First-principles data

Q: What does r2SCAN give for tetragonal Mn$_2$ErSi$_2$ (I4/mmm)?
A: The 1/α at 30.4 nm (TDDFT) is 17.3 nm, the 1/α at 58.4 nm (TDDFT) is 25.9 nm, the 30.4 nm reflectivity calculated with time-dependent DFT is 1.03 % and the 58.4 nm reflectivity calculated with time-dependent DFT is 7.7 %.

Task: estimate the r2SCAN result for tetragonal FeCu$_3$S$_4$ (I$\bar{4}$2m).
Answer: 1/α at 30.4 nm (TDDFT) 39.1 nm, 1/α at 58.4 nm (TDDFT) 12.7 nm, 30.4 nm reflectivity calculated with time-dependent DFT 0.30 % and 58.4 nm reflectivity calculated with time-dependent DFT 10.4 %

Q: What does r2SCAN give for AlB2-type ScB2 (P6/mmm)?
A: The 1/α at 30.4 nm (TDDFT) is 7.2 nm, the 1/α at 58.4 nm (TDDFT) is 12.5 nm, the 30.4 nm reflectivity calculated with time-dependent DFT is 3.73 % and the 58.4 nm reflectivity calculated with time-dependent DFT is 19.6 %.

Q: What does r2SCAN give for orthorhombic FeSi$_2$?
A: The 1/α at 30.4 nm (TDDFT) is 51.5 nm, the 1/α at 58.4 nm (TDDFT) is 13.7 nm, the 30.4 nm reflectivity calculated with time-dependent DFT is 0.44 % and the 58.4 nm reflectivity calculated with time-dependent DFT is 30.0 %.

Q: What does r2SCAN give for orthorhombic MoTiN$_2$ (Pmmn)?
A: The 1/α at 30.4 nm (TDDFT) is 11.1 nm, the 1/α at 58.4 nm (TDDFT) is 4.8 nm, the 30.4 nm reflectivity calculated with time-dependent DFT is 1.23 % and the 58.4 nm reflectivity calculated with time-dependent DFT is 23.3 %.

Q: What does r2SCAN give for cubic Mo$_4$GaSe$_4$S$_4$ (F$\bar{4}$3m)?
A: The 1/α at 30.4 nm (TDDFT) is 27.4 nm, the 1/α at 58.4 nm (TDDFT) is 10.6 nm, the 30.4 nm reflectivity calculated with time-dependent DFT is 0.20 % and the 58.4 nm reflectivity calculated with time-dependent DFT is 19.4 %.

Task: estimate the r2SCAN result for monoclinic Gd$_5$Te$_7$ (C2/m).
Answer: 1/α at 30.4 nm (TDDFT) 29.3 nm, 1/α at 58.4 nm (TDDFT) 58.6 nm, 30.4 nm reflectivity calculated with time-dependent DFT 0.33 % and 58.4 nm reflectivity calculated with time-dependent DFT 0.94 %

Q: What does r2SCAN give for orthorhombic Ni$_2$Eu$_2$SiC (Immm)?
A: The 1/α at 30.4 nm (TDDFT) is 21.3 nm, the 1/α at 58.4 nm (TDDFT) is 14.1 nm, the 30.4 nm reflectivity calculated with time-dependent DFT is 0.97 % and the 58.4 nm reflectivity calculated with time-dependent DFT is 2.73 %.

Task: estimate the r2SCAN result for antiperovskite Ca$_3$GeN.
Answer: 1/α at 30.4 nm (TDDFT) 15.6 nm, 1/α at 58.4 nm (TDDFT) 44.3 nm, 30.4 nm reflectivity calculated with time-dependent DFT 1.74 % and 58.4 nm reflectivity calculated with time-dependent DFT 0.30 %

Q: What does r2SCAN give for VFe (Pm-3m)?
A: The 1/α at 30.4 nm (TDDFT) is 20.4 nm, the 1/α at 58.4 nm (TDDFT) is 8.3 nm, the 30.4 nm reflectivity calculated with time-dependent DFT is 0.35 % and the 58.4 nm reflectivity calculated with time-dependent DFT is 12.0 %.

Task: estimate the r2SCAN result for monoclinic GaNi$_2$S$_3$ (Cc).
Answer: 1/α at 30.4 nm (TDDFT) 51.0 nm, 1/α at 58.4 nm (TDDFT) 13.6 nm, 30.4 nm reflectivity calculated with time-dependent DFT 0.28 % and 58.4 nm reflectivity calculated with time-dependent DFT 10.2 %

Task: estimate the r2SCAN result for antifluorite K$_2$S.
Answer: 1/α at 30.4 nm (TDDFT) 55.0 nm, 1/α at 58.4 nm (TDDFT) 14.9 nm, 30.4 nm reflectivity calculated with time-dependent DFT 0.55 % and 58.4 nm reflectivity calculated with time-dependent DFT 2.4 %

Q: What does r2SCAN give for Ra2MnS3 (Pnma)?
A: The 1/α at 30.4 nm (TDDFT) is 116.8 nm, the 1/α at 58.4 nm (TDDFT) is 8.9 nm, the 30.4 nm reflectivity calculated with time-dependent DFT is 0.24 % and the 58.4 nm reflectivity calculated with time-dependent DFT is 13.9 %.

Q: What does r2SCAN give for CsGdSiS4 (P212121)?
A: The 1/α at 30.4 nm (TDDFT) is 65.2 nm, the 1/α at 58.4 nm (TDDFT) is 15.5 nm, the 30.4 nm reflectivity calculated with time-dependent DFT is 0.40 % and the 58.4 nm reflectivity calculated with time-dependent DFT is 8.2 %.

Q: What does r2SCAN give for monoclinic FeSb$_3$O$_7$ (P2$_1$)?
A: The 1/α at 30.4 nm (TDDFT) is 19.1 nm, the 1/α at 58.4 nm (TDDFT) is 9.2 nm, the 30.4 nm reflectivity calculated with time-dependent DFT is 0.59 % and the 58.4 nm reflectivity calculated with time-dependent DFT is 9.8 %.

Q: What does r2SCAN give for CrMnB3 (Cmcm)?
A: The 1/α at 30.4 nm (TDDFT) is 29.0 nm, the 1/α at 58.4 nm (TDDFT) is 6.1 nm, the 30.4 nm reflectivity calculated with time-dependent DFT is 0.75 % and the 58.4 nm reflectivity calculated with time-dependent DFT is 37.7 %.

Task: estimate the r2SCAN result for Fe4Al (I4/m).
Answer: 1/α at 30.4 nm (TDDFT) 25.0 nm, 1/α at 58.4 nm (TDDFT) 11.0 nm, 30.4 nm reflectivity calculated with time-dependent DFT 0.47 % and 58.4 nm reflectivity calculated with time-dependent DFT 9.4 %

Q: What does r2SCAN give for monoclinic RuCoS$_4$ (P2$_1$/c)?
A: The 1/α at 30.4 nm (TDDFT) is 41.2 nm, the 1/α at 58.4 nm (TDDFT) is 7.1 nm, the 30.4 nm reflectivity calculated with time-dependent DFT is 0.63 % and the 58.4 nm reflectivity calculated with time-dependent DFT is 31.8 %.

Q: What does r2SCAN give for cubic Cr$_4$InS$_8$ (F$\bar{4}$3m)?
A: The 1/α at 30.4 nm (TDDFT) is 82.4 nm, the 1/α at 58.4 nm (TDDFT) is 11.9 nm, the 30.4 nm reflectivity calculated with time-dependent DFT is 0.14 % and the 58.4 nm reflectivity calculated with time-dependent DFT is 13.6 %.

Task: estimate the r2SCAN result for monoclinic CrNaP$_2$S$_6$ (P2$_1$/c).
Answer: 1/α at 30.4 nm (TDDFT) 149.1 nm, 1/α at 58.4 nm (TDDFT) 16.2 nm, 30.4 nm reflectivity calculated with time-dependent DFT 0.16 % and 58.4 nm reflectivity calculated with time-dependent DFT 9.4 %

Task: estimate the r2SCAN result for MnP-type RhAs.
Answer: 1/α at 30.4 nm (TDDFT) 16.3 nm, 1/α at 58.4 nm (TDDFT) 8.2 nm, 30.4 nm reflectivity calculated with time-dependent DFT 1 % and 58.4 nm reflectivity calculated with time-dependent DFT 20.9 %

Task: estimate the r2SCAN result for orthorhombic IrCs$_2$OCl$_5$ (Cmcm).
Answer: 1/α at 30.4 nm (TDDFT) 66.7 nm, 1/α at 58.4 nm (TDDFT) 9.1 nm, 30.4 nm reflectivity calculated with time-dependent DFT 0.43 % and 58.4 nm reflectivity calculated with time-dependent DFT 12.2 %

Task: estimate the r2SCAN result for tetragonal Ru$_2$Si$_3$.
Answer: 1/α at 30.4 nm (TDDFT) 27.2 nm, 1/α at 58.4 nm (TDDFT) 10.8 nm, 30.4 nm reflectivity calculated with time-dependent DFT 0.70 % and 58.4 nm reflectivity calculated with time-dependent DFT 27.3 %

Task: estimate the r2SCAN result for triclinic Co$_3$Ca$_4$C$_5$ (P$\bar{1}$).
Answer: 1/α at 30.4 nm (TDDFT) 18.5 nm, 1/α at 58.4 nm (TDDFT) 23.4 nm, 30.4 nm reflectivity calculated with time-dependent DFT 1.72 % and 58.4 nm reflectivity calculated with time-dependent DFT 1.09 %

Q: What does r2SCAN give for hexagonal AuCaAs (P6$_3$/mmc)?
A: The 1/α at 30.4 nm (TDDFT) is 16.2 nm, the 1/α at 58.4 nm (TDDFT) is 20.1 nm, the 30.4 nm reflectivity calculated with time-dependent DFT is 1.11 % and the 58.4 nm reflectivity calculated with time-dependent DFT is 2.5 %.

Task: estimate the r2SCAN result for MAB phase AlMn$_2$B$_2$ (Cmmm).
Answer: 1/α at 30.4 nm (TDDFT) 33.8 nm, 1/α at 58.4 nm (TDDFT) 8.9 nm, 30.4 nm reflectivity calculated with time-dependent DFT 0.51 % and 58.4 nm reflectivity calculated with time-dependent DFT 23.0 %

Task: estimate the r2SCAN result for orthorhombic VRaS$_3$ (Cmc2$_1$).
Answer: 1/α at 30.4 nm (TDDFT) 110.1 nm, 1/α at 58.4 nm (TDDFT) 8.5 nm, 30.4 nm reflectivity calculated with time-dependent DFT 0.19 % and 58.4 nm reflectivity calculated with time-dependent DFT 23.8 %

Q: What does r2SCAN give for NiSi3P4 (I-42m)?
A: The 1/α at 30.4 nm (TDDFT) is 117.5 nm, the 1/α at 58.4 nm (TDDFT) is 24.9 nm, the 30.4 nm reflectivity calculated with time-dependent DFT is 0.26 %, the 58.4 nm reflectivity calculated with time-dependent DFT is 12.6 % and the ratio of the absorption depth at 30.4 nm to that at 58.4 nm is 4.7.

Q: What does r2SCAN give for cubic Rh (Pm$\bar{3}$m)?
A: The 1/α at 30.4 nm (TDDFT) is 13.5 nm, the 1/α at 58.4 nm (TDDFT) is 6.4 nm, the 30.4 nm reflectivity calculated with time-dependent DFT is 2.52 % and the 58.4 nm reflectivity calculated with time-dependent DFT is 11.0 %.

Q: What does r2SCAN give for cubic Zr$_4$CuS$_8$ (F$\bar{4}$3m)?
A: The 1/α at 30.4 nm (TDDFT) is 18.7 nm, the 1/α at 58.4 nm (TDDFT) is 14.9 nm, the 30.4 nm reflectivity calculated with time-dependent DFT is 0.76 % and the 58.4 nm reflectivity calculated with time-dependent DFT is 13.3 %.

Task: estimate the r2SCAN result for CsCl-type IrGa (Pm-3m).
Answer: 1/α at 30.4 nm (TDDFT) 13.8 nm, 1/α at 58.4 nm (TDDFT) 8.0 nm, 30.4 nm reflectivity calculated with time-dependent DFT 1.6 % and 58.4 nm reflectivity calculated with time-dependent DFT 18.1 %